Computed values

Within AM05, LiHg2InSe2S2 in C2, #5 ((1,1) superlattice) (remark: doubtful: it includes the strain energy of another functional's geometry) is found to have a ΔHf of -0.60 eV/atom.
Pd2AlSn in P21/c, #14 ((2,2) superlattice) was studied in HSE06, where its ΔHf equals -0.80 eV/atom.